crystal & system & functional & remark & BE(Zn 2p3/2) relative to E_vac of the surface prior to adsorption (single-line experimental calibration) [eV] \\
\hline
hydroxylated wurtzite ZnO(0001) (5.6 bridging OH/nm²) & surface Zn atom (bonded to 3 O, and to Cl of the adsorbate; 1.3 Å below the adsorbate-free surface's top heavy atom) beside reacted SiHCl3 (split into Cl2HSi (on O) and Cl (on Zn)), adsorption density 0.92 nm⁻² & PBEsol ΔSCF on r²SCAN+rVV10 geometries & its lab check passed, but had no case like this; the slab has an unscreened polarization field; the slab's own field lowers the top's lines by roughly 0.2 eV against the substrate's; its calibration, in a metal, may not carry over; other products may be lower & 1024.11 \\
Cl-covered Si(100)-p(2×1) with all dimers doubly occupied (one Cl per dimer Si) & Zn atom (in CH3Zn; bonded to C, and to Cl of the surface) of reacted ZnMe2 (split into CH3ClZn (with Cl from the slab, with no bond to the surface) and CH3 (on Si)), adsorption density 0.85 nm⁻² & r²SCAN ΔSCF on r²SCAN+rVV10 geometries & its lab check passed, but had no case like this; its calibration, in a metal, may not carry over; other products may be lower & 1028.51 \\